Calculated properties

amorphous In-Zn oxide (In:Zn = 1:2), hydroxyl's O at interstitial H (charge +1) by r2SCAN with half a core hole (remark: such values missed their lab check; a learned potential made the glass; some sites aren't minima in HSE06; some sites include a lasting rearrangement of the glass) => O K-edge absorption centroid shift relative to the same atom without the defect, averaged over the 9 sites coordinated by 1 In and 2 Zn 1.42 eV, O K-edge XANES centre-of-gravity shift relative to the defect-free host at the same atom, averaged over the 6 sites coordinated by 3 Zn 1.52 eV